Simulation summary

PBEsol gives the band of the rock of CH3 bonded to C (the 2nd highest in wavenumber of 5 such; 2 modes per cell) at the reacting site after the step O-HfCl3* + tBuOH → O-HfCl2(OtBu)* + HCl (earlier: HfCl4 binds at O-H and loses Cl as HCl) on α-cristobalite SiO2(101) surface with 4.9 single silanol groups per nm² (cell area 1.6 nm²) (remark: such values missed their lab check in r2SCAN+rVV10; the product may have lower forms) a harmonic band position averaged over modes with intensities as weights of 1001 cm-1.
rev-vdW-DF2 predicts that the band of the bend of OH bonded to two Zn (the higher in wavenumber of 2 such; one mode per cell) at the reacting site after the step O-H* + Si(OEt)4 → O-Si(OEt)3* + EtOH on amorphous InGaZnO4 slab bearing 6.9 OH per square nanometer of surface (cell area 1.2 nm²) (remark: such values missed their lab check in r2SCAN+rVV10; one small patch, and a learned potential made the glass; the product may have lower forms) has a harm. freq. of 915 cm-1.
r2SCAN+rVV10 gives the band of the bend of SiH bonded to Ge and two Si (2 modes per cell) at the reacting site after the step SiH2Cl2(g) → SiH2Cl* + Cl* (at two bonded surface atoms (bare Si and bare Ge)) on otherwise H-covered Si(110) (1.3 nm² cell) (remark: the product may have lower forms) a harmonic band position averaged over modes with intensities as weights of 628 cm-1 and a vibrational wavenumber in the harmonic approximation with hydrogen exchanged for deuterium of 470 cm-1.
rev-vdW-DF2 predicts that the band of the Si-N stretch of NH2 bonded to Si (mixed with the motion of the slab's own bonds; one mode per cell) at the reacting site after the step N-HfCl2(NH2)* + NH3 → N-HfCl(NH2)2* + HCl (earlier: HfCl4 binds at N-H and loses Cl as HCl, then NH3 replaces the grafted group's Cl with NH2, releasing HCl) on NH2/NH-terminated β-Si3N4(0001) (6.0 NH2 nm⁻², 6.0 NH nm⁻²) (cell area 1.5 nm²) (remark: such values missed their lab check in r2SCAN+rVV10; the product may have lower forms; less sure, as it couples to atoms that were held) has a harm. freq. of 802 cm-1.
r2SCAN+rVV10 gives a gain peak (mostly the symmetric C-H stretch of CH3 bonded to Al) in the infrared difference spectrum (after less before, reacting groups only, field normal to the surface, 20 cm-1 line width) of the step AlMe3 → AlMe2* + Me* on Ru(0001) surface with a (2×2) overlayer of O in hcp hollows at 0.25 ML coverage (cell area 1.0 nm²) (remark: such values missed their lab check in r2SCAN+rVV10; the product may have lower forms) a harm. freq. of 3000 cm-1.
rev-vdW-DF2 predicts that the band of the O-H stretch of OH bonded to two Hf (4 modes per cell) on hydroxylated (001) face of monoclinic-phase HfO2 with bridge-bonded OH at an areal density of 7.6 nm⁻² (cell area 1.1 nm²) (remark: such values missed their lab check in r2SCAN+rVV10) has a harmonic band position averaged over modes with intensities as weights of 3699 cm-1.
r2SCAN+rVV10 predicts that the band of the bend of OH bonded to two Al (mixed with the Mo-O stretch of O bonded to Al and Mo; the 2nd highest in wavenumber of 4 such; one mode per cell) at the reacting site after the step O-H* + MoCl5 → O-MoCl4* + HCl on hydroxyl-covered (0001) face of alpha-Al2O3 with 15.3 bridged OH groups/nm² (cell area 1.4 nm²) (remark: such values missed their lab check in r2SCAN+rVV10; the product may have lower forms) has a harm. freq. of 928 cm-1.
rev-vdW-DF2 gives the band of the skeletal bend at CH bonded to two C, Ir and Pt (mixed with the skeletal bend at CH bonded to two C and Pt; the lower in wavenumber of 2 such; one mode per cell) at the reacting site after the step Pt(MeCp)Me3 → C9H15Pt* + H* (Pt(MeCp)Me3 dissociates at a C-H bond of the ring's methyl) on bare Ir(111) surface (cell area 1.0 nm²) (remark: such values missed their lab check in r2SCAN+rVV10; the product may have lower forms) a harm. freq. of 464 cm-1.